Computed values

Formula  Symmetry  Case  Functional  Remark  Result
an O vacancy holding one H in amorphous In-Sn-Zn oxide (In:Sn:Zn = 4:1:1)  -  mean over sites  HISS  a learned potential made the glass; not checked against measurements  ΔE_fill per H from H2 gas, empty vacancy q = 0, filled vacancy q = +1, EF at CBM (negative = energetically favourable) -0.45 eV; ΔE_fill per H from H2 gas, empty vacancy q = +2, filled vacancy q = +1, EF at CBM (negative = energetically favourable) -0.31 eV
CH3NH* → CH3N* + H* on Al/Ru-terminated RuAl(110)  -  -  r2SCAN+rVV10//rev-vdW-DF2  not checked against measurements; the slab's lower magnetic state isn't used  reaction energy E_rxn, non-interacting separate adsorbates -0.89 eV
an In dangling bond (backed by two P and one O) near the interface of Al2O3 on In-terminated InP(001)  -  0.4 Å into the InP from interface 2, the lower cation-terminated (001) face of InP against Al2O3, total charge 0, reaction: In-H + H′2 → In-H′ + HH′  r2SCAN + harmonic transition-state theory  one path at one site in one model; only H's modes are counted; no tunnelling; not checked against measurements  hydrogen/deuterium rate ratio of the forward reaction at 125 °C 2.1; hydrogen/deuterium rate ratio of the forward reaction at 400 °C 2.0
Ir(100) surface carrying 6.8 adsorbed chlorine atoms per nm², with no termination before adsorption  -  surface area of 1.18 nm² per cell  RPBE//r2SCAN+rVV10  r2SCAN+rVV10 missed its lab check on level shifts  work function (WF) 5.19 eV; ΔΦ relative to the unmodified surface -0.21 eV
alpha-quartz SiO2  P3_221  Li_i–Hf_Si center, charge +1, atom: Li with 4 O at 1.98 to 1.99 Å and 1 Si at 2.59 Å, part of the defect  r2SCAN ΔSCF  such values missed their lab check, which had only other elements  Li 1s core-level binding energy shift relative to interstitial Li in charge state +1 -0.20 eV; initial-state contribution to the Li 1s core-level shift relative to interstitial Li in charge state +1 -0.16 eV; Li 1s XPS shift due to final-state effects (referenced to interstitial lithium in the +1 charge state) -0.04 eV
clean (10-10) surface of β-Si3N4  -  surface Si atom (bonded to 3 N, and to C of the adsorbate; 0.5 Å above the adsorbate-free surface's top heavy atom; one of 2 alike) beside reacted GaMe3 (split into CH3Ga (on N) and 2 × CH3 (on Si)), coverage 0.76 × 10¹⁴ cm⁻²  HSE06 ΔSCF on r2SCAN+rVV10 geometries  its lab check passed, but had no case like this; other products may be lower  Si 2p3/2 core-level binding energy (CLBE, from the surface's pre-adsorption vacuum level, aligned to one measured peak) 107.53 eV; XPS chemical shift of Si 2p3/2 from the substrate component 0.09 eV
bare Pnma-NiSi(010) (shortest cell edge along b)  -  surface Ni atom (bonded to 4 Si, and to I and Ti of the adsorbate; 0.2 Å above the adsorbate-free surface's top heavy atom) beside intact adsorbed TiI4, coverage 0.89 × 10¹⁴ cm⁻²  r2SCAN ΔSCF on r2SCAN+rVV10 geometries  its lab check passed, but had no case like this; the thin slab distorts; the surface is metastable, as it has a lower form; partly dissociated, with a bond stretched by over 18%; its calibration, in a metal, may not carry over; at best metastable, as a reacted form is lower  Ni 2p3/2 core-level binding energy (CLBE, Fermi-level reference, aligned to one measured peak) 853.11 eV
a-In–Ga–Zn–O with cation ratio In:Ga:Zn = 5:1:3  -  O atom (neighbours Ga at 1.83 Å (which has 4 O), In at 2.07 Å (5 O), In at 2.18 Å (6 O)), quenched structure 5, no defects, broadening of 1 eV, energy axis shifted so the ZnO peak matches experiment  r2SCAN with a full core hole  such values missed their lab check; a learned potential made the glass  onset energy of the oxygen K-edge NEXAFS spectrum at the 0.25 Mb level 532.23 eV; center of gravity of the O K-edge absorption from 528 to 548 eV 538.10 eV; energy of the 1st of 2 peaks in the oxygen K-edge X-ray absorption spectrum 534.4 eV; energy of the 2nd of 2 maxima in the oxygen K-edge X-ray absorption spectrum 537.0 eV
CoSi2(111) (bare, Si-Co-Si termination)  -  surface Si atom (bonded to 3 Co and Si, and to Hf of the adsorbate; level with the adsorbate-free surface's top heavy atom) beside intact adsorbed HfI4, coverage 0.91 × 10¹⁴ cm⁻²  r2SCAN+rVV10  at best metastable, as a reacted form is lower  distance from Si to its nearest bonded Co neighbour 2.24 Å; Si-Co bond length (max) 2.28 Å; r(Si-Si) 2.59 Å; Si(surface)-Hf(adsorbate) bond distance 3.10 Å
4H-SiC  P63mc  interstitial Au, 4H polytype, charge 0, spin 1/2, about C1 symmetry, nucleus: Si with 4 C at 1.85 to 1.91 Å and 1 Si at 2.45 Å, 2.45 Å from the atom with the most spin  PBEsol on HSE06 geometries  this charge is never the stable one; the isotropic part lacks core polarization  ²⁹Si isotropic hf coupling (Axx + Ayy + Azz)/3 -23.3 MHz; ²⁹Si anisotropic hyperfine parameter b (with A∥ = a + 2b) -0.67 MHz
InP  F-43m  interstitial Be at the P core of the 30° Shockley partial, Burgers vector 1/6⟨112⟩, line along ⟨110⟩, glide plane (111), core structure: glide set, with its core atoms paired along the line, one defect per 16.7 Å of line  HSE06 on r2SCAN geometries  the same calculation in r2SCAN missed its lab check in Si  dislocation binding energy for a Fermi level 0.55 eV above the valence band maximum, positive if attractive 1.31 eV; dislocation binding energy for a Fermi level 1.29 eV above the valence band maximum, positive if attractive 2.79 eV
MoP  P-6m2  Ag_Mo  RPBE on r2SCAN geometries  not checked against measurements  dissolution energy of Ag with elemental bulk Ag and Mo as reference states 3.20 eV
hydroxylated m-ZrO2(-111) slab with 4.5 bridge-bonded OH per nm² of surface  -  N atom (bonded to H, C and Si; accepting an H bond from O) of intact adsorbed SiH2(NHtBu)2, coverage 0.75 × 10¹⁴ cm⁻²  r2SCAN ΔSCF on r2SCAN+rVV10 geometries  its lab check passed, but had no case like this; a bond of the surface opens  N 1s core-level binding energy (CLBE, from the surface's pre-adsorption vacuum level, aligned to one measured peak) 402.81 eV
HfZrO4  P-1  Si_O, ordered alloy, host site 2i (neighbors: 1 × Hf, 2 × Zr, 1 × O, ⟨d⟩ = 2.20 Å)  DD-RSH-CAM  this charge state isn't settled  distance of the Si atom from the lattice site, charge +6 1.54 Å
Ge  Fd-3m  In on Ge's site at the 30° Shockley partial, Burgers vector 1/6⟨112⟩, line along ⟨110⟩, glide plane (111), core structure: glide set, with its core atoms paired along the line, one defect per 16.1 Å of line  r²SCAN  -  nearest-neighbor distance of In at the dislocation core, charge state -1 2.56 Å; Löwdin charge on In at the dislocation core in charge state -1 0.07 e; separation between the most favourable binding site and the centre of the dislocation core in charge state -1 3.3 Å; excess Voronoi volume of its most stable site in the clean dislocation core, for charge state -1 5.8 %
amorphous indium gallium oxide with an atomic In:Ga ratio of 1:2  -  O atom (neighbours Ga at 1.92 Å (which has 4 O), Ga at 1.95 Å (4 O), Ga at 2.03 Å (5 O), In at 2.59 Å (6 O); 3.77 Å from the defect) at interstitial H (charge -1; as H on metal; nearest metals Ga at 1.5 Å, In at 2.7 Å, Ga at 2.8 Å, Ga at 3.5 Å and Ga at 3.6 Å)  r²SCAN  not checked against measurements; a learned potential made the glass; usually not the lowest form at this charge; includes a lasting rearrangement of the glass; without the cell's charged background, about 0.2 eV higher per unit of positive charge; with the core hole its sign may differ  initial-state O 1s binding energy relative to the average for oxygen in the defect-free film 1.05 eV; O 1s binding energy shift without final-state effects, relative to the same atom in the absence of the defect 0.32 eV
ZrSi2  Cmcm  Cu on Si's site, the lowest of the inequivalent sites  RPBE on r2SCAN geometries  not checked against measurements  dissolution energy of Cu with elemental bulk Cu and Si as reference states 0.11 eV
amorphous In-Ga-Zn oxide (In:Ga:Zn = 2:1:3)  -  Zn atom (bonded to 4 O; 2.81 Å from the defect) at an O vacancy (charge +2; the missing O was bonded to 3 In and 1 Zn; nearest metals In at 2.1 Å, In at 2.4 Å, In at 2.7 Å, Zn at 2.8 Å and Zn at 3.4 Å)  LAK on r2SCAN geometries  such values missed their lab check; a learned potential made the glass; includes a lasting rearrangement of the glass  QCC C_Q for Zn-67 20.3 MHz
InGaZnO4 (amorphous, bare surface)  -  C atom (in C2H6N; bonded to 3 H and N; one of 2 alike) of reacted Ti(NMe2)4 (split into C6H18N3Ti (on O and Zn) and C2H6N (on Ga)), coverage 0.86 × 10¹⁴ cm⁻²  PBEsol ΔSCF on r2SCAN+rVV10 geometries  not checked against measurements; one small patch, and a learned potential made the glass; other products may be lower  shift of the C 1s binding energy relative to C bonded to 3 H and N in gaseous Ti(NMe2)4, mean over 8 alike atoms 0.14 eV
bare Si(111) reconstructed 2×2 with adatoms and rest atoms  -  reacted AlMe3 (split into C2H6Al (on Si) and CH3 (on Si)), coverage 0.65 × 10¹⁴ cm⁻²  r2SCAN on r2SCAN+rVV10 geometries  the real surface's full reconstruction is left out; other products may be lower  ΔE_vac (adsorbate-covered minus adsorbate-free surface) -0.03 eV
Ru(0001), with a quarter layer of O in hcp hollows (2×2)  -  O atom (in CH3O; bonded to C, and to 3 Ru of the surface) of the adsorbed product of the step MeOH → OMe* + H* (MeOH dissociates at a bond to H), coverage 0.99 per nm²  r2SCAN on r2SCAN+rVV10 geometries  the product may have lower forms  O Bader charge (ground state) -1.04 e; q_Bader(O) with the core hole (hole charge included) -0.70 e; increase in the adsorbate's Bader electron population with the core hole (an overestimate of the charge transfer) 0.56
the gas-phase ligand exchange SnHCl3 + AlH3 → SnH2Cl2 + AlH2Cl  -  -  PW6B95-D3(BJ)//ωB97X-D3(BJ)  not checked against measurements  enthalpy change from reactants to products at 298 K -84.4 kJ mol⁻¹
hydrogen interstitial (H_i) in amorphous SnO2  -  sample #6, 156 atoms  HISS + transition-state theory with r2SCAN prefactors  a learned potential made the glass; the activation energy is too high, to judge by measurements on In-Ga-Zn oxides  log10(D [cm²/s]) (q = +1, T = 100 °C) -21.4; log10(D [cm²/s]) (q = +1, T = 200 °C) -17.4; log10(D [cm²/s]) (q = +1, T = 300 °C) -14.8; log10(D [cm²/s]) (q = +1, T = 400 °C) -12.9
P42/nmc-phase HfO2 whose cation sites are 12.5% La and whose O sites are 3.12% vacant, the vacancies compensating the dopant  -  Hf28La4O62 SQS supercell, one configuration, matched to the polar phase's (001) plane at +2% biaxial strain, own lowest-energy orientation  r²SCAN  not checked against measurements; the tetragonal cell is distorted, and is tetragonal only on average  calculated energy band gap (counting any defect levels) 4.58 eV